Simulation summary

We ran BEEF-vdW on Mo2TaS5Se [P3m1, #156] and found that its average volume per atom is 20.4 A^3/atom.